Calculations on orthorhombic Al5GeZr2 in Cmmm, No. 65 with DFT (r2SCAN) yield an average energy of a set of vacancies of 1.94 eV.
With DFT (r2SCAN), we obtain for ScSi2 in Cmcm an average energy of a set of vacancies of 1.85 eV.
Calculations on tetragonal Al4CoFe3 in P4/mmm, No. 123 with DFT (r2SCAN) yield an average energy of a set of vacancies of 1.79 eV.
Calculations on tetragonal CaGe2Ir2 in I4/mmm, No. 139 with DFT (r2SCAN) yield an average energy of a set of vacancies of 1.71 eV.